We ran DFT (LDA) on the orthorhombic Hf$_3$Fe$_2$Si$_3$ (041) surface (Cmcm) (no spin) and found that its surface formation energy is 2.35 J/m^2.
When the orthorhombic PbTi$_2$SnO$_6$ (100) surface (Amm2) is calculated with DFT (r2SCAN), the surface formation energy is 0.76 J/m^2.
When the tetragonal LiSr$_2$Ga$_7$ (111) surface (P$\bar{4}$m2) is calculated with DFT (r2SCAN), the surface formation energy is 0.83 J/m^2.
We ran DFT (r2SCAN) on the orthorhombic Sr$_3$Ni$_4$Cu$_2$P$_6$ (130) surface (Immm) (no spin) and found that its surface formation energy is 0.72 J/m^2.
When the triclinic Ca$_7$NbSi$_2$N$_9$ ($\bar{1}$23) surface (P$\bar{1}$) is calculated with DFT (r2SCAN), the surface formation energy is 1.02 J/m^2.
We ran r2SCAN+rVV10 on the orthorhombic LaGaTe$_2$ (101) surface (Cmcm) and found that its surface formation energy is 0.62 J/m^2.
We ran DFT (r2SCAN) on the tetragonal NbCoRu (001) surface (I4mm) and found that its surface formation energy is 2.33 J/m^2.
When the hexagonal Ru$_2$B$_3$ (20$\bar{2}$5) surface (P6$_3$/mmc) is calculated with DFT (r2SCAN), the surface formation energy is 2.92 J/m^2.
When the tetragonal Nb$_5$Si$_2$As (105) surface (I4/mcm) is calculated with DFT (r2SCAN), the surface formation energy is 2.36 J/m^2.
When the (11-20) surface of Ca2Pd4As3 (P-62m) is calculated with DFT (r2SCAN), the surface formation energy is 0.87 J/m^2.
We ran DFT (r2SCAN) on the orthorhombic CaU$_2$O$_6$ (110) surface (Immm) and found that its surface formation energy is 0.60 J/m^2.
We ran r2SCAN+rVV10 on the cubic SrZr$_3$N$_4$ (310) surface (Pm$\bar{3}$m) and found that its surface formation energy is 1.25 J/m^2.
When a (103)-oriented TbCu3Te3 surface (Pnnm) is calculated with DFT (r2SCAN), the surface formation energy is 0.41 J/m^2.
We ran DFT (r2SCAN) on the trigonal Ba$_6$Ru$_3$O$_{12}$Cl$_2$ (01$\bar{1}$4) surface (P$\bar{3}$m1) and found that its surface formation energy is 0.52 J/m^2.
When the orthorhombic La$_2$Ni$_9$Al (100) surface (Cmmm) is calculated with DFT (r2SCAN), the surface formation energy is 1.79 J/m^2.
When the orthorhombic Cu$_8$GeS$_6$ (100) surface (Pmn2$_1$) is calculated with DFT (r2SCAN), the surface formation energy is 0.29 J/m^2.